With DFT (PBE), we obtain for PbSnCl4 (space group R-3m) a volume per atom of 29 Å^3/atom.

With GFN1-xTB (tight binding), we obtain for InGaN2 (space group R-3m) (at 4 GPa) a volume per atom of 12 Å^3/atom.

With PET-OMat-S (machine-learned potential), we obtain for NbB2 (space group P6/mmm) (at 16 GPa) a volume per atom of 9 Å^3/atom.

With DFT-LDA, we obtain for Nb2Hf3C5 (space group R-3m) (+0.8% biaxial strain in the (0001) plane) a volume per atom of 12 Å^3/atom.

With GFN1-xTB (tight binding), we obtain for Si2CGe (space group P-6m2) (at 2 GPa) (remark: doubtful: it relaxed to a cell whose proportions differ from the given one's by over 8%) a volume per atom of 23 Å^3/atom.

Calculations on PdRhMn2 (space group P4/mmm) with PET-OMat-S (machine-learned potential) (remark: not the ground state) yield a volume per atom of 15 Å^3/atom.

With CHGNet 0.3.0 (machine-learned potential), we obtain for RuHfPb2O6 (space group I4/m) a volume per atom of 13 Å^3/atom.

With DFT (PBEsol), we obtain for In2NSb (space group P-4m2) a volume per atom of 24 Å^3/atom.